Simulation summary

With TM, we obtain for TiNH [F$\bar{4}$3m] a volume per atom of 8.5 Å^3/atom.
With WC, we obtain for ZrAl [P4/mmm] a density of states N(E) averaged over approximately E$_{F}$ ± 0.2 eV of 0.762 states/eV per atom, an average v$_{F}$ of 4.836 10⁵ m/s, a direction-averaged Drude plasma frequency of 5.309 eV, an in-plane Drude plasma frequency of 5.637 eV, a ħω_p,c of 4.585 eV and a direction-averaged resistivity scaling figure of merit (ρ$_{0λ}$) of 9.561 10⁻¹⁶ Ω m².
With WC, we obtain for beta-CoGa (+1% biaxial strain in the (111) plane) a density of states N(E) averaged over approximately E$_{F}$ ± 0.2 eV of 0.727 states/eV per atom and an average v$_{F}$ of 2.607 10⁵ m/s.
With r2SCAN meta-GGA, we obtain for Li$_{2}$B$_{2}$ZrO$_{6}$ [R$\bar{3}$m] a m$_{e}$* of 0.81 mₑ.